DFT results

Ta-substituted SnO2 (P42/mnm, 3.12% of the Sn sublattice, dopant concentration 8.6×10²⁰ cm⁻³), periodic array of neutral dopants, at the undoped r2SCAN lattice, no spin-orbit coupling
functional: HSE06 on r2SCAN geometries
remark: this method missed its lab check
calculated electron-induced band gap change in the pristine host (jellium model, equal carrier density): -0.086 eV
blue shift of the absorption edge of the undoped host at the same electron concentration in jellium: 1.238 eV
optical effective mass for the same electron doping modelled by a uniform neutralising background instead of dopants: 0.354 m₀
unscreened plasma frequency of the undoped host with the same number of electrons in a jellium background: 1.83 eV

silicon (space group Fd-3m) substitutionally doped with gallium to 7.7×10²⁰ atoms/cm³ (1.56 atomic percent), periodic array of neutral dopants, at the undoped r2SCAN lattice, no spin-orbit coupling
functional: HSE06 on r2SCAN geometries
remark: this method missed its lab check
calculated energy gap change of the dopant-free host with an equal number of holes in a homogeneous neutralizing background: -0.007 eV
optical effective mass m*_opt of the dopant-free host with as many holes and a uniform neutralizing background: 0.368 m₀
unscreened plasmon energy of the undoped host at matched hole density in a homogeneous neutralizing background: 1.70 eV

tetragonal SnO2 (P42/mnm) with 6.25% of the Sn atoms replaced by P (1.7×10²¹ cm⁻³), periodic array of neutral dopants, at the undoped r2SCAN lattice, no spin-orbit coupling
functional: TASK on r2SCAN geometries
remark: the same calculation in HSE06 missed its lab check
calculated electron-induced band gap change in the pristine host (jellium model, equal carrier density): -0.030 eV
blue shift of the absorption edge of the undoped host at the same electron concentration in jellium: 1.717 eV
optical effective mass for the same electron doping modelled by a uniform neutralising background instead of dopants: 0.456 m₀
unscreened plasma frequency of the undoped host with the same number of electrons in a jellium background: 2.28 eV

Al-substituted ZnO (P63mc, Zn-site dopant fraction 2.78%, dopant concentration 1.2×10²¹ cm⁻³), periodic array of neutral dopants, at the undoped r2SCAN lattice, no spin-orbit coupling
functional: TASK on r2SCAN geometries
remark: the same calculation in HSE06 missed its lab check
calculated electron-induced band gap change in the pristine host (jellium model, equal carrier density): -0.068 eV
blue shift of the absorption edge of the undoped host at the same electron concentration in jellium: 1.225 eV
optical effective mass for the same electron doping modelled by a uniform neutralising background instead of dopants: 0.458 m₀
unscreened plasma frequency of the undoped host with the same number of electrons in a jellium background: 1.88 eV

heavily gallium-doped 4H-SiC (P6_3mc) with 1.56% silicon-site substitution (7.6×10²⁰ cm⁻³), periodic array of neutral dopants, site beside 4 C (hexagonal), at the undoped r2SCAN lattice, site symmetry 3m, no spin-orbit coupling
functional: HSE06 on r2SCAN geometries
remark: this method missed its lab check; another form is close in energy, and other methods may prefer it
calculated energy gap change of the dopant-free host with an equal number of holes in a homogeneous neutralizing background: -0.021 eV
optical effective mass m*_opt of the dopant-free host with as many holes and a uniform neutralizing background: 1.02 m₀
unscreened plasmon energy of the undoped host at matched hole density in a homogeneous neutralizing background: 1.01 eV

InGaZnO4 (R3m) with Sn on 4% of the In sites (4.9×10²⁰ cm⁻³), crystal with Ga and Zn in separate layers, periodic array of neutral dopants, at the undoped r2SCAN lattice, no spin-orbit coupling
functional: DFT-r2SCAN
remark: the same calculation in HSE06 missed its lab check
calculated electron-induced band gap change in the pristine host (jellium model, equal carrier density): -0.001 eV
blue shift of the absorption edge of the undoped host at the same electron concentration in jellium: 0.795 eV
optical effective mass for the same electron doping modelled by a uniform neutralising background instead of dopants: 0.354 m₀
unscreened plasma frequency of the undoped host with the same number of electrons in a jellium background: 1.38 eV

Sn-substituted GaN (P63mc, Ga-site dopant fraction 6.25%, dopant concentration 2.7×10²¹ cm⁻³), periodic array of neutral dopants, at the undoped r2SCAN lattice, no spin-orbit coupling
functional: HSE06 on r2SCAN geometries
remark: this method missed its lab check
calculated electron-induced band gap change in the pristine host (jellium model, equal carrier density): -0.260 eV
blue shift of the absorption edge of the undoped host at the same electron concentration in jellium: 2.071 eV
optical effective mass for the same electron doping modelled by a uniform neutralising background instead of dopants: 0.590 m₀
unscreened plasma frequency of the undoped host with the same number of electrons in a jellium background: 2.53 eV

bulk SiGe (F-43m) in which 1.56% of the germanium sites are occupied by thallium (impurity density 3.7×10²⁰ cm⁻³), ordered alloy, periodic array of neutral dopants, at the undoped r2SCAN lattice, no spin-orbit coupling
functional: LAK on r2SCAN geometries
remark: the same calculation in HSE06 missed its lab check
calculated energy gap change of the dopant-free host with an equal number of holes in a homogeneous neutralizing background: 0.007 eV
optical effective mass m*_opt of the dopant-free host with as many holes and a uniform neutralizing background: 0.314 m₀
unscreened plasmon energy of the undoped host at matched hole density in a homogeneous neutralizing background: 1.27 eV

Ge (Fd-3m) with B on 0.463% of the Ge sites (2.0×10²⁰ cm⁻³), periodic array of neutral dopants, at the undoped r2SCAN lattice, no spin-orbit coupling, conduction band edge taken at L
functional: LAK on r2SCAN geometries
remark: the same calculation in HSE06 missed its lab check
calculated energy gap change of the dopant-free host with an equal number of holes in a homogeneous neutralizing background: 0.001 eV
absorption-edge upshift ΔE (undoped host + jellium, same hole concentration p): 0.282 eV
optical effective mass m*_opt of the dopant-free host with as many holes and a uniform neutralizing background: 0.268 m₀
unscreened plasmon energy of the undoped host at matched hole density in a homogeneous neutralizing background: 1.02 eV

P-4m2 Si3Ge containing P_Ge substitutional defects at 3.8×10²⁰ cm⁻³ (3.12% of all Ge sites), ordered alloy, periodic array of neutral dopants, at the undoped r2SCAN lattice, no spin-orbit coupling
functional: DFT-r2SCAN
remark: the same calculation in HSE06 missed its lab check
calculated electron-induced band gap change in the pristine host (jellium model, equal carrier density): 0.000 eV

diamond-cubic Ge (Fd-3m) with 3.12% of its atoms replaced by Ga (1.4×10²¹ cm⁻³), periodic array of neutral dopants, at the undoped r2SCAN lattice, no spin-orbit coupling, conduction band edge taken at L
functional: TASK on r2SCAN geometries
remark: the same calculation in HSE06 missed its lab check; the band edge that is followed isn't the host's outermost in this method
calculated energy gap change of the dopant-free host with an equal number of holes in a homogeneous neutralizing background: 0.017 eV

GaAs:Si (F-43m, N_Si = 6.9×10²⁰ cm⁻³, 3.12% of Ga sites), periodic array of neutral dopants, at the undoped r2SCAN lattice, no spin-orbit coupling
functional: LAK on r2SCAN geometries
remark: the same calculation in HSE06 missed its lab check
calculated electron-induced band gap change in the pristine host (jellium model, equal carrier density): -0.007 eV

GaAs:Be (F-43m, N_Be = 3.4×10²⁰ cm⁻³, 1.56% of Ga sites), periodic array of neutral dopants, at the undoped r2SCAN lattice, no spin-orbit coupling
functional: LAK on r2SCAN geometries
remark: the same calculation in HSE06 missed its lab check
calculated energy gap change of the dopant-free host with an equal number of holes in a homogeneous neutralizing background: 0.000 eV
absorption-edge upshift ΔE (undoped host + jellium, same hole concentration p): 0.281 eV
optical effective mass m*_opt of the dopant-free host with as many holes and a uniform neutralizing background: 0.411 m₀
unscreened plasmon energy of the undoped host at matched hole density in a homogeneous neutralizing background: 1.07 eV

SiGe:Al (F-43m, N_Al = 3.7×10²⁰ cm⁻³, 1.56% of Ge sites), ordered alloy, periodic array of neutral dopants, at the undoped r2SCAN lattice, no spin-orbit coupling
functional: TASK on r2SCAN geometries
remark: the same calculation in HSE06 missed its lab check
calculated energy gap change of the dopant-free host with an equal number of holes in a homogeneous neutralizing background: 0.009 eV
optical effective mass m*_opt of the dopant-free host with as many holes and a uniform neutralizing background: 0.273 m₀
unscreened plasmon energy of the undoped host at matched hole density in a homogeneous neutralizing background: 1.36 eV

SiGe (F-43m) with Al on 6.25% of the Ge sites (1.5×10²¹ cm⁻³), ordered alloy, periodic array of neutral dopants, at the undoped r2SCAN lattice, no spin-orbit coupling
functional: TASK on r2SCAN geometries
remark: the same calculation in HSE06 missed its lab check
calculated energy gap change of the dopant-free host with an equal number of holes in a homogeneous neutralizing background: 0.035 eV
optical effective mass m*_opt of the dopant-free host with as many holes and a uniform neutralizing background: 0.322 m₀
unscreened plasmon energy of the undoped host at matched hole density in a homogeneous neutralizing background: 2.50 eV

InP (F-43m) with Si on 1.56% of the P sites (3.1×10²⁰ cm⁻³), periodic array of neutral dopants, at the undoped r2SCAN+rVV10 lattice, no spin-orbit coupling
functional: TASK on r2SCAN geometries
remark: the same calculation in HSE06 missed its lab check
calculated energy gap change of the dopant-free host with an equal number of holes in a homogeneous neutralizing background: 0.007 eV
absorption-edge upshift ΔE (undoped host + jellium, same hole concentration p): 0.220 eV
optical effective mass m*_opt of the dopant-free host with as many holes and a uniform neutralizing background: 0.488 m₀
unscreened plasmon energy of the undoped host at matched hole density in a homogeneous neutralizing background: 0.931 eV